Simulation summary

Crystal; Symmetry; Case; Method; Result
Yb2MnSe4; I4_1/amd; -; DFT-PBEsol; "unit-cell edge length a 7.958 Å; c 11.26 Å"
Ti5Ru4Rh; P4/mmm; (101) surface, 12.0 Å film; DFT-r2SCAN; "mean nearest-neighbour (NN) spacing 2.544 Å; extent of the slab's atomic coordinates along the surface normal 11.22 Å; shortest nearest-neighbor distance 2.381 Å"